Simulation summary

Within DFT-HSE06, orthorhombic scandium indium gallium oxide ScInGa$_2$O$_6$ (space group Imm2) is found to have a theoretical bandgap energy of 4.08 eV.

Within DFT-r2SCAN, neutral Ga$_{Al}$ (site 2 of 3) in tetragonal barium gallium aluminum silicide Ba$_2$GaAl$_4$Si$_3$ (space group P$\bar{4}$m2) (30-atom cell, chemical potentials of the pure elements) is found to have an energy of formation of -0.16 eV.

A (1 0 0) slab of tetragonal Zr-Pd-Al compound ZrPd$_2$Al$_5$ (space group I4/mmm) (10.2 Å thick film) was studied in optB88-vdW (remark: doubtful: it includes the strain energy of another functional's geometry), where its γ$_{surf}$ equals 1.68 J m-2.

A 2D form of orthorhombic tungsten rhenium sulfide WReS$_4$ (space group Pmmn) (1 monolayer) was studied in rVV10, where its energy of cleavage equals 0.50 J m-2.

Within r2SCAN+D4, neutral V$_{F}$ in tetragonal lithium fluoride (space group I4/mmm) (-1.6% biaxial (001) strain, 32-atom supercell, F-rich conditions) (remark: doubtful: it includes the strain energy of another functional's geometry) is found to have an energy of formation of 7.68 eV.

Within DFT-r2SCAN, a (1 0 1) slab of tetragonal Sc-Cu-Al compound Sc$_3$CuAl$_2$ (space group P4/mmm) (12.3 Å thick film) is found to have a γ$_{surf}$ of 1.64 J m-2.

Within DFT-r2SCAN, a (1 0 0) slab of tetragonal zirconium tin oxide ZrSnO$_4$ (space group I$\bar{4}$m2) (4.0 Å thick film) is found to have an ionization potential of 8.02 eV.

P$_{N}$ in tetragonal Ba$_3$N$_2$NiO (space group P4/mmm) (substituted fraction x = 1/8) was studied in DFT-r2SCAN (remark: doubtful), where its net spin magnetic moment per cell equals 7.997 μ_B.

Within MACE-MPA-0 (machine-learned potential), a (1 0 0) slab of orthorhombic samarium cobalt germanide SmCoGe (space group Pnma) (10.9 Å thick film) is found to have a γ$_{surf}$ of 1.39 J m-2.

Within PET-OMAD-S (machine-learned potential), a (1 0 0) slab of tetragonal Ti-Ir-Al compound TiIrAl$_2$ (space group I$\bar{4}$m2) (9.7 Å thick film) is found to have a γ$_{surf}$ of 1.80 J m-2.

Within DD-PBE0, 2H-MoS2 (space group P63/mmc) is found to have a theoretical width of the largest electronic gap close to E$_F$ of 1.294 eV and a theoretical occupied-unoccupied gap of 1.294 eV.

Within DFT-PBEsol, monoclinic Al$_5$AsNPSb$_2$ (space group Cm) is found to have a theoretical bandgap energy of 0.00 eV.

Neutral V$_{Cu}$ in tetragonal Pd-Cu-Al compound PdCuAl$_2$ (space group P4/mmm) (32-atom simulation cell) was studied in optB88-vdW, where its density of states N(E) averaged over approximately E$_F$ ± 0.4 eV equals 0.219 states/eV per atom.

As$_{Sb}$ in orthorhombic SbSc$_4$Te$_3$ (space group Cmmm) (substituted fraction x = 1/4) was studied in DFT-r2SCAN, where its substitution energy E$_{sub}$ equals -1.18 eV.

The (010) surface of Cu2V2O7 (space group Fdd2) (5.1 Å film) was studied in DFT-PBEsol (remark: not the ground state; doubtful: the cell isn't fully relaxed), where its γ$_{surf}$ equals 0.40 J m-2.

orthorhombic O$_4$SbTl (space group Cmmm) was studied in DFT-HSE06, where its theoretical lowest direct bandgap equals 1.106 eV.

orthorhombic Nb-Mo-Ir-Ru compound Nb$_8$Mo$_6$IrRu (space group Fmmm) was studied in DFT-r2SCAN, where its enthalpy of formation equals -0.25 eV atom⁻¹.

A 2D form of rhombohedral GaInSTe (space group R3m) (1 monolayer) was studied in optB88-vdW (remark: doubtful), where its ionization potential equals 6.29 eV.

A (1 0 0) slab of monoclinic tin telluride Sn$_2$Te$_5$ (space group C2/m) (17.5 Å thick film) was studied in DFT (LDA), where its CBM depth below vacuum equals 4.06 eV.

A (1 1 0) slab of monoclinic potassium tin bromide K$_2$SnBr$_4$ (space group C2/m) (8.1 Å thick film) was studied in HISS, where its theoretical lowest direct bandgap equals 4.199 eV.

Se$_{P}$ (next to 3 Fe and 6 Ti) in hexagonal titanium iron phosphide TiFeP (space group P$\bar{6}$2m) (substituted fraction x = 1/9) was studied in r2SCAN+SOC, where its substitution energy E$_{sub}$ equals 1.58 eV.

Within MVS, tetragonal Ti-V-W compound TiVW (space group P4/nmm) is found to have a density of states N(E) averaged over approximately E$_F$ ± 0.2 eV of 1.279 states/eV per atom.

Within DFT-PBEsol, tetragonal thallium zinc fluoride Tl$_2$ZnF$_4$ (space group I4/mmm) (remark: without LO-TO splitting) is found to have a top zone-centre optical mode of 384 cm^-1.

Within MS0, a (11$\bar{2}$0) slab of rhombohedral potassium sodium mercury arsenide K$_2$Na$_2$HgAs$_2$ (space group R$\bar{3}$m) (13.3 Å thick film) (remark: doubtful: it includes the strain energy of another functional's geometry) is found to have a γ$_{surf}$ of 0.28 J m-2.